Simulation summary

crystal  space group  functional  shear modulus [GPa]  elastic modulus [GPa]
KTl3Cr2V2Cl10F2  P1  r²SCAN  6  16
Nb₂Ni₅Na₄O₁₂  P2  r²SCAN+U  68  171
YScIr2  Fm-3m  r²SCAN  31  86
TiMgGe₃O₉  P1̄  r²SCAN  112  284
Sn₁₅AuRbTe₁₅  P1  r²SCAN  15  37
In₂Be₃Si₆O₁₈  P6/mcc  r²SCAN  67  179
delafossite TaCuN₂  R3̄m  r²SCAN  67.1  183
W₂TaKTe₃  P2₁/m  r²SCAN+rVV10  20  50
AlMg₂Ca₂LiN₄  P2₁/c  r²SCAN  86  205
Al₂MgGeSb₄  I4̄2m  r²SCAN+rVV10  26  67
FeTb₂Si₂  C2/m  r²SCAN  65  158
Zr₅H₆S₄  I4/mmm  r²SCAN  38  103
Ba₃Ga₃Ge₂NbO₁₄  P321  r²SCAN  45  116
CuCr2O4  I41/amd  r²SCAN+U  83  216
AgY₂RbSe₄  Cmcm  r²SCAN+rVV10  25  63
BeGeAsP  Cc  r²SCAN  64  154
Sr2Pa2O7  P21  r²SCAN  46  115
GaZn₈Ag₁₂Pd₁₂Sr₁₂  Pm3̄m  r²SCAN  27  70
Fe8Al2Si  C2/m  r²SCAN  55  147
Mg₅BaGe₃  Pnma  r²SCAN  34  82
AgCdBeAlS4  I-4  r²SCAN+rVV10  28  74
Ti₁₁ScCuO₂₄  P1̄  r²SCAN+U  58  159
Nb5Ge3  P4mm  r²SCAN  83  215
Ba2FeTaO6  Fm-3m  r²SCAN+U  95  239